Simulation summary

Compound	Space group	System	Functional	Remark	Result
4H-SiC	-	boron substituting for silicon (B_Si), 4H phase, 1×10²⁰ cm⁻³ defects on Si h sites, charge state -1, without free-carrier scattering	r2SCAN + T-matrix and Boltzmann transport	this method missed its lab check on dopants that give free carriers	mean phonon-defect scattering rate from the mass change alone (2 THz) 0.026 ns⁻¹; mean phonon-defect scattering rate from the mass change alone (3 THz) 0.13 ns⁻¹; mean phonon-defect scattering rate from the mass change alone (4 THz) 0.41 ns⁻¹; mean phonon-defect scattering rate from the mass change alone (6 THz) 2.2 ns⁻¹; mean phonon-defect scattering rate from the mass change alone (8 THz) 8.0 ns⁻¹; mean phonon-defect scattering rate from the mass change alone (12 THz) 59 ns⁻¹
GaAs (F-43m) with a substitutional germanium concentration of 1.4×10²¹ cm⁻³ (6.25% of the gallium sublattice)	-	periodic charge-neutral doping, pristine r2SCAN lattice constants, SOC not included	r²SCAN	not checked against measurements	dopant scattering potential for electrons (rms matrix element times cell volume, between states 1.11 Å⁻¹ apart and 0.41 eV from the band edge) 89 eV Å³
interstitial oxygen in amorphous indium gallium zinc oxide (In:Ga:Zn = 2:1:3)	-	at a site where it rests at charge 0 as a peroxide ion, with O bonded to In at 2.15 Å, In at 2.27 Å, and O bonded to Zn at 1.93 Å, Zn at 2.07 Å	HISS	a learned potential made the glass; not checked against measurements, and a related check on crystals missed; a single hole may be bound too weakly; one site in one model	effective correlation energy U -1.14 eV
*NH3 + *I → *NH2 + *HI over Si-terminated TiSi(210) (cell axes b < c < a)	-	-	optB88-vdW//rev-vdW-DF2	not checked against measurements	reaction energy (each species adsorbed separately) 1.39 eV
gaseous WCl5(AsH3)	-	name: (arsine)pentachlorotungsten	ωB97X-D3(BJ)	-	Hirshfeld charge on the W atom 0.42 e; least positive Hirshfeld charge on one Cl atom -0.19 e; most positive Hirshfeld charge on one Cl atom -0.10 e; Hirshfeld charge on the arsine ligand 0.29 e; Hirshfeld spin population on the W atom 0.73; lowest Hirshfeld spin population on one Cl atom -0.01
amorphous InGaZnO4	-	O atom (bonded to 1 In and 2 Ga; 3.14 Å from the defect) at an O vacancy (charge 0; the missing O was bonded to 2 In and 1 Ga; nearest metals In at 1.4 Å, Ga at 1.7 Å, In at 2.2 Å, Ga at 3.7 Å and Ga at 3.7 Å)	LAK on r2SCAN geometries	such values missed their lab check; a learned potential made the glass	quadrupole coupling C_Q of ¹⁷O 4.70 MHz
the gas-phase dissociative ionization e⁻ + BrF3 → BrF2 + F⁺ + 2 e⁻	-	-	r2SCAN-D4//ωB97X-D3(BJ)	not checked against measurements	thermochemical threshold energy at 0 K 19.85 eV
TaSi2	P6222	vacancy-mediated migration of manganese, substitutional on the Ta site, paired with V_Ta	optB86b-vdW on r2SCAN geometries	not checked against measurements; an upper bound; a lower path may be missing; activation energies built on it missed their lab check	migration barrier (along [001]) 5.60 eV; upper bound on the migration barrier (in all three dimensions) 5.74 eV; top of the highest hop in which the guest moves (above the lowest guest-vacancy pair) 3.19 eV
ordered ZrSb0.5P0.5	P63/mmc	structure optimized with r2SCAN	r2SCAN + spin-orbit coupling + Boltzmann transport with a constant mean free path	not checked against measurements	transverse orbital magnetoresistance Δρ/ρ (averaged over three axes, with field times mean free path at 100 T nm) 5.1 %; transverse orbital magnetoresistance Δρ/ρ (averaged over three axes, with field times mean free path at 1000 T nm) 140 %; longitudinal orbital magnetoresistance Δρ/ρ (averaged over three axes, with field times mean free path at 100 T nm) 2.3 %; longitudinal orbital magnetoresistance Δρ/ρ (averaged over three axes, with field times mean free path at 1000 T nm) 28 %
Mo(321) with adsorbed SiHF	-	-	r2SCAN+rVV10//rev-vdW-DF2	the same calculation in rev-vdW-DF2 missed its lab check	formation energy (against HF(g), SiH4(g) and H2(g)) -3.57 eV
wurtzite Al0.75Sc0.25N with Zr on 6.25% of the cation sites and compensating vacancies on 2.08% of the cation sites	-	(0001) film at -1% biaxial strain, one quasi-random Al32Sc12Zr3N48 cell, single domain	r²SCAN	not checked against measurements	elastic constant C11 311 GPa; elastic constant C12 159 GPa; elastic constant C13 126 GPa; elastic constant C33 232 GPa; elastic constant C44 99 GPa
MgO	Fm-3m	titanium substituting for magnesium (Ti_Mg), defect charge of +2	r²SCAN	such values missed their lab check	initial-state O 1s binding-energy shift from the perfect crystal (mean over 6 atoms 2.0 Å from the defect's centre) 1.84 eV
hydrogen–rhenium neutral-atom pair in isolation	-	lowest-energy electronic solution found, classical scattering integral over the repulsive part of the pair potential, Re impact on H at rest, energy as E_lab	scalar-relativistic r2SCAN	not checked against measurements	nuclear stopping cross section (at 18573 eV) 236 eV Å²; nuclear stopping cross section (at 55719 eV) 350 eV Å²; nuclear stopping cross section (at 185729 eV) 452 eV Å²; nuclear stopping cross section (at 557188 eV) 502 eV Å²
the aqueous equilibrium [PtCl5(OH)]²⁻ + Cl⁻ + H⁺ ⇌ [PtCl6]²⁻ + H2O	-	-	PBE0-D3(BJ)/SMD//B3LYP-D4 with no outer waters and a literature proton hydration energy	not checked against measurements, and ωB97M-V/SMD's mean absolute error on binding constants is 8.1 log units	log10 of the equilibrium constant at 25 °C 14.6
ordered In0.75Al0.25As	P-43m	boron substituting for aluminum (B_Al), chemically ordered alloy, elemental reservoirs (Δμ_i = 0 for all species)	rev-vdW-DF2 with HSE06 band edges	not checked against measurements	formation energy with Fermi level in mid gap 2.00 eV; most stable charge with Fermi level in mid gap 0.00 e
bare W(110) surface	-	reaction [CH2O]* + HfCp2Me2 → Me* + [CH2O]Hf(C5H5)2Me* (HfCp2Me2 = bis(cyclopentadienyl)dimethylhafnium) at a full inhibitor layer of trimethoxy(propyl)silane (bound by Si(nPr)(OMe)3 → SiC5H13O2* + CH2O* + ½ H2; 2.0 per nm²), 1.48 nm² of surface per supercell	optB88-vdW//r2SCAN+rVV10	not checked against measurements	reaction energy (from the separated reactants to the adsorbed products) 0.41 eV